| Compound | Space group | Functional | Result |
|---|---|---|---|
| ZrHf₄S₅Se₅ | #156 | HSE06+D3(BJ) | theoretical Eg^dir 1.650 eV; directionally averaged hole effective mass (harmonic mean) 0.277 m₀ |
| MgCN₂ | #194 | HSE06 | theoretical Eg^dir 5.371 eV |